With HSE06, we obtain for CsTaCl6 in R-3 a calculated band-gap energy of 3.51 eV.